DFT results

## A15 V3Ir
r2SCAN+SOC results
formation energy per atom: -0.57 eV atom⁻¹